Calculations on ScAg4 in I4/m with DFT (r2SCAN) yield a K0 of 103 GPa.

Calculations on RbGd2AsS2 in P-3m1, #164 with DFT (PBE) yield a maximum local magnetic moment of 6.89 μ_B, a μ_0M_s of 0.00 T and an energy gain of the FM state over the most stable alternative spin configuration of -7 meV per magnetic atom.

With DFT (r2SCAN), we obtain for CuNiO2 in I41/amd a maximum local magnetic moment of 1.57 μ_B, a μ_0M_s of 0.00 T and an energy gain of the FM state over the most stable alternative spin configuration of -85 meV per magnetic atom.

Calculations on Li2SiH6 in P-31m with hybrid DFT (HSE06) yield a net magnetic moment μ of 0.00 Bohr magnetons per atom.

With DFT (PBE), we obtain for NaCrVF6 in P-31c, #163 a maximum local magnetic moment of 2.71 μ_B, a μ_0M_s of 0.63 T and an energy gain of the FM state over the most stable alternative spin configuration of 20 meV per magnetic atom.

With r2SCAN+rVV10, we obtain for SrPbMnO4 in C2/m, #12 a maximum local magnetic moment of 2.40 μ_B, a μ_0M_s of 0.00 T and an energy gain of the FM state over the most stable alternative spin configuration of -55 meV per magnetic atom.

With r2SCAN+rVV10, we obtain for Tl2TiS3 in P2_1/m, #11 a net magnetic moment μ of 0.00 Bohr magnetons per atom.

With vdW-DF-cx, we obtain for TeSe2 in P-3m1, #164 a net magnetic moment μ of 0.00 Bohr magnetons per atom.

With PBEsol against the same structure, we obtain for PdBi2 in Pa-3, #205 (compare: structure) a PBEsol energy above the lower-energy polymorph reported for this attempt of 60 meV atom⁻¹.

With r2SCAN+rVV10, we obtain for Mg2BiI in P-3m1 a net magnetic moment μ of 0.00 Bohr magnetons per atom.

Calculations on MnO(OH) in P1, #1 with r2SCAN+U yield a formation enthalpy of -1.66 eV atom⁻¹. When MnO(OH) (monoclinic, P21/c) is measured, the formation enthalpy is -577 kJ/mol (298 K).

Calculations on AgPdMoCl6 in P2_12_12, #18 (transition: Néel) with r2SCAN+U+rVV10 fit to orders, Monte Carlo yield an antiferromagnetic ordering temperature T_N by total-energy mapping of 342 K.